First-principles data

Task: estimate the PBE0 result for SmAlO3 (Pnma) (remark: of the electrons alone, at long wavelengths).
Answer: index of refraction 1.98 and Δn 0.0320

Q: What does hybrid DFT (HSE06) give for rock-salt NaBr (remark: of the electrons alone, at long wavelengths)?
A: The index of refraction is 1.64 and the Δn is 0.000.
Measurements on it find a refractive index of 1.616 (at 2000 nm).